Computed values

[r2SCAN+rVV10 shifted to the HSE06 gap] monoclinic C14H12MnN6O6 (P2_1/c, no. 14): onset of direct absorption at 1 per μm = 3.43 eV, theoretical onset above band gap = 0.43 eV, onset of direct absorption at 10 per μm = 4.12 eV, direct absorption at 589 nm = 0.00 per μm, efficiency of an ideal solar cell 0.5 μm thick by direct absorption = 1.0 %